Computed values

[DFT (r2SCAN)] FeTi2Si2 (space group C2/m), (010) face, slab thickness = 5.6 Å: E_vac − EF = 4.36 eV
[r2SCAN+SOC] Pt5AgZn6 (space group Cmmm), (010) surface, 18.0 Å film: E_vac − EF = 4.79 eV
[r2SCAN+SOC] Sc2ZrN3 (space group P-3m1), (10-10) face, slab thickness = 11.0 Å: E_vac − EF = 3.95 eV
[AM05] Ba5Mg (space group P4/mmm), (110) face, slab thickness = 9.2 Å: E_vac − EF = 0.64 eV
[r2SCAN+SOC] NbW3Mo2 (space group Imma), (110) face, slab thickness = 8.1 Å: E_vac − EF = 4.03 eV
[r2SCAN+rVV10+SOC] Hf2AlSi2 (space group Immm), (100) face, slab thickness = 3.8 Å (remark: doubtful: the cells may differ in a second way, such as a distortion that only some of them made, so their differences needn't come from the stated change): E_vac − EF = 4.53 eV
[DFT (PBEsol)] Co2PtAl3, (110) film, about 8 Å thick (on the ordered crystal's own axes), with Si for the outermost Al: E_vac − EF = 5.14 eV
[HISS] Sc2Zr3N4 (space group P-3m1), (10-10) surface, 8.3 Å film: E_vac − EF = 3.57 eV
[MVS] Sc2ZrO (space group Cmmm), (100) surface, 4.8 Å film: E_vac − EF = 3.65 eV
[rev-vdW-DF2] Mg2PdAu6 (space group C2/m), (010) face, slab thickness = 7.9 Å: E_vac − EF = 4.79 eV
[TASK] TaNb2O6 (space group P42/mnm), (101) face, slab thickness = 8.6 Å: E_vac − EF = 3.88 eV
[BEEF-vdW] ZrNb2Mo2 (space group Cmcm), (001) face, slab thickness = 9.3 Å: E_vac − EF = 4.60 eV